Computed values

Compound; Symmetry; System; Method; Remark; Result
Zr2Hf3Se7Te3; P3m1, no. 156; S substituting for Se (site 6 of 7), 1/21 substitution; r2SCAN+D3(BJ); -; electronic density of states near the Fermi level (within about 0.4 eV) 0.182 states/eV per atom
W3MoNb4B4; Cm, no. 8; -; TM; -; electronic density of states near the Fermi level (within about 0.4 eV) 0.318 states/eV per atom
CaRh4As3; P4/mmm; -; SCAN+rVV10; -; electronic density of states near the Fermi level (within about 0.4 eV) 0.425 states/eV per atom
Co6MgP4; P-6m2, no. 187; S substituting for P (9-fold site), 1/12 substitution; r2SCAN; -; electronic density of states near the Fermi level (within about 0.4 eV) 0.555 states/eV per atom
Cu4Pd2Ca2P5; I4/mmm, no. 139; -; r2SCAN; -; electronic density of states near the Fermi level (within about 0.4 eV) 0.278 states/eV per atom
CoTa4P; I422, no. 97; -; HSE06; -; electronic density of states near the Fermi level (within about 0.4 eV) 0.348 states/eV per atom
Ca2Rh3Zn; R-3m; Ga substituting for Zn, 1 in 4; vdW-DF3-opt2; -; electronic density of states near the Fermi level (within about 0.4 eV) 0.819 states/eV per atom
MoTi4C4N; R-3m, no. 166; neutral H interstitial defect, supercell size: 40 atoms; r2SCAN+D3(BJ)+SOC; -; electronic density of states near the Fermi level (within about 0.4 eV) 0.269 states/eV per atom
NiPt6Fe5; Cmmm, no. 65; neutral Fe vacancy (site 2 of 3), supercell size: 36 atoms; r2SCAN; -; "electronic density of states near the Fermi level (within about 0.4 eV) 0.576 states/eV per atom; degree of spin polarisation around EF -51.10 %; total magnetic moment per cell 55.83 Bohr magnetons; max. atomic spin moment ms 3.471 Bohr magnetons"
PdPtSi2; P2_1/m, no. 11; neutral Si vacancy (site 2 of 2), supercell size: 32 atoms; PBEsol; -; electronic density of states near the Fermi level (within about 0.4 eV) 0.232 states/eV per atom
IrNb; P4/mmm, no. 123; Mo substituting for Ir, 1/16 substitution; r2SCAN; -; electronic density of states near the Fermi level (within about 0.4 eV) 0.762 states/eV per atom
VHf6CN6; I4/mmm, no. 139; W substituting for Hf (site 3 of 3), W doping level: 16.7%; r2SCAN; -; electronic density of states near the Fermi level (within about 0.4 eV) 0.419 states/eV per atom
InPt4La2Si3; P-4m2, no. 115; -; PBEsol; -; electronic density of states near the Fermi level (within about 0.4 eV) 0.537 states/eV per atom
Pt5S4Se5Te; P3m1, no. 156; neutral Pt vacancy (site 2 of 5), supercell size: 45 atoms; r2SCAN; -; electronic density of states near the Fermi level (within about 0.4 eV) 0.283 states/eV per atom
CuBa2O4; I4/mmm, no. 139; neutral H interstitial defect, supercell size: 35 atoms; r2SCAN; doubtful: the average over energy may be far from the value at the Fermi level itself, and can even change the other way; electronic density of states near the Fermi level (within about 0.4 eV) 0.353 states/eV per atom
Y3LaAs4; Cmmm, no. 65; neutral Y antisite on the La site, supercell size: 32 atoms; r2SCAN; -; electronic density of states near the Fermi level (within about 0.4 eV) 0.081 states/eV per atom
MnNb5; P4/mmm, no. 123; neutral Nb vacancy (next to 4 Mn and 10 Nb), supercell size: 24 atoms; HSE06; -; electronic density of states near the Fermi level (within about 0.4 eV) 0.855 states/eV per atom
Lu5Ge3C; P63/mcm; neutral C vacancy, 36-atom cell; r2SCAN+SOC; -; electronic density of states near the Fermi level (within about 0.4 eV) 0.316 states/eV per atom
AlMo3W2N6; P3m1, no. 156; neutral W antisite on the Al site, supercell size: 48 atoms; MS-B86bl; -; electronic density of states near the Fermi level (within about 0.4 eV) 0.533 states/eV per atom
Rh7Sc4Ge6; Im-3m, no. 229; Hf substituting for Sc, 1/8 substitution; r2SCAN-L; -; electronic density of states near the Fermi level (within about 0.4 eV) 0.426 states/eV per atom
In6Ag3Sr2; P31m, no. 157; neutral Sr vacancy, supercell size: 33 atoms; HISS; -; electronic density of states near the Fermi level (within about 0.4 eV) 0.342 states/eV per atom
Sn2Cu2As3Sb; C2, no. 5; -; vdW-DF2; -; electronic density of states near the Fermi level (within about 0.4 eV) 0.435 states/eV per atom
MoW6Nb; P4/mmm, no. 123; Sc substituting for Nb, 1/4 substitution; r2SCAN+SOC; -; electronic density of states near the Fermi level (within about 0.4 eV) 0.390 states/eV per atom
trirutile V2WO6; -; Ta substituting for vanadium, 1/8 substitution; LDA; -; "electronic density of states near the Fermi level (within about 0.4 eV) 0.551 states/eV per atom; degree of spin polarisation around EF 46.10 %; total magnetic moment per cell 15.29 Bohr magnetons; max. atomic spin moment ms 1.787 Bohr magnetons"
Al2Co4NbTi; P-4m2, no. 115; Ta substituting for Nb, 1/4 substitution; SG4; -; electronic density of states near the Fermi level (within about 0.4 eV) 0.826 states/eV per atom
Co5Cu3; Fmm2; neutral Co vacancy (next to 7 Co and 5 Cu), 32-atom cell; PBEsol; -; "electronic density of states near the Fermi level (within about 0.4 eV) 1.041 states/eV per atom; degree of spin polarisation around EF -65.61 %; total magnetic moment per cell 30.61 Bohr magnetons; max. atomic spin moment ms 1.683 Bohr magnetons"
Al2Ti5N3; R-3m, no. 166; neutral Al antisite on the Ti site (site 2 of 3), supercell size: 40 atoms; r2SCAN; -; electronic density of states near the Fermi level (within about 0.4 eV) 0.431 states/eV per atom
antiperovskite PbYb3O; -; Sc substituting for Yb, Sc doping level: 4.17%; PBEsol; doubtful: the average over energy may be far from the value at the Fermi level itself, and can even change the other way; electronic density of states near the Fermi level (within about 0.4 eV) 5.684 states/eV per atom
Nb4AlC2P; P-6m2; -; HSE06; -; electronic density of states near the Fermi level (within about 0.4 eV) 0.316 states/eV per atom
InScLa; P4/nmm, no. 129; Zn substituting for In, 1/8 substitution; HSE06; -; electronic density of states near the Fermi level (within about 0.4 eV) 0.919 states/eV per atom
Sc4Ir3Ag; P4/mmm; neutral Ir vacancy (8-fold site), 32-atom cell; r2SCAN; -; electronic density of states near the Fermi level (within about 0.4 eV) 0.527 states/eV per atom
InCu3O6; Cmmm, no. 65; Cd substituting for Cu (4-fold site), 1/9 substitution; HSE06; -; "electronic density of states near the Fermi level (within about 0.4 eV) 0.010 states/eV per atom; total magnetic moment per cell 11 Bohr magnetons; max. atomic spin moment ms 1.075 Bohr magnetons"